Simulation summary

1. alpha-quartz silicon(IV) oxide, nearest-neighbor As_Si–B_Si pair, charge +1, spin 1/2, about C1 symmetry, nucleus: O with 1 B at 1.45 Å and 1 Si at 1.65 Å, 2.2 Å from the atom with the most spin: HSE06 hybrid DFT (remark: HSE06, which gave the structure, may spread the hole too far) spin-up minus spin-down p occupation in the atom's PAW sphere 0.328 electrons
2. monoclinic hafnium(IV) oxide, nearest-neighbor Sn_Hf–Va_O pair, charge +1, spin 1/2, on the O site with 3 Hf at a mean 2.08 Å, about C1 symmetry, nucleus: O with 2 Hf at 2.01 to 2.07 Å and 1 Sn at 2.17 Å, 2.17 Å from the atom with the most spin: HSE06 hybrid DFT (remark: this charge is never the stable one) spin-up minus spin-down p occupation in the atom's PAW sphere 0.091 electrons